Calculated properties

vitreous GeO2, reaction Ge-O + HBr → Ge-Br + H-O of one molecule with one Ge-O bond, in the product, at one 1.74 Å Ge–O bond picked for a low product, with the attacked Ge bonded to 4 O, and the leaving O to 2 Ge at 136° to the bond / r2SCAN+rVV10 (remark: a learned potential made the glass; the attacked bond doesn't fully break) / Ge(attacked)–O(leaving) distance 2.07 Å / distance between the attacked Ge and the Br of the molecule 2.30 Å / internuclear distance r from the transferred H to the Br of the attacking molecule 3.73 Å / O(leaving)–H(transferred) distance 0.99 Å